Crystal & Case & Method & Remark & Segregation energy from a substitutional site in bulk W (negative if bound) (most stable site) [eV] \\
\hline
Ti at the Σ3 (112)[1$\bar{1}$0] symmetric tilt grain boundary of bcc W & solute concentration at the boundary of 1 atom/0.74 nm² & RPBE & the same calculation in r2SCAN missed its lab check & 0.17 \\